Q: What does r²SCAN+rVV10 give for CdHg₃Zn₄Se₈ (R3m) (remark: doubtful: it includes the strain energy of another functional's geometry)?
A: The formation energy referenced to the R3m phases of CdZnSe₂ and HgZnSe₂ is 0.258 meV atom⁻¹.